Calculated properties

1. MoN in Pnma, dissolved Cd, rich limits set by the pure elements or spontaneous vacancies, ignoring other compounds: r2SCAN meta-GGA (remark: this method missed its lab check; the perfect host can distort, which makes this less sure; this route is in doubt) Q (V_Mo mechanism, equilibrium, Mo-rich, from the most stable site) 3.36 eV, Q (V_Mo mechanism, equilibrium, N-rich, from the most stable site) 2.33 eV